Computed values

With r2SCAN meta-GGA, we obtain for the (100) twin boundary in monoclinic HfO2 with N substituted on an O site (substituting on the most compressed O site, charge -1, one solute atom per 1.10 nm²) (remark: not checked against measurements; no finite-size charge correction) a solute segregation energy, referenced to a substitutional site in bulk HfO2 (negative values favour segregation) of -0.05 eV.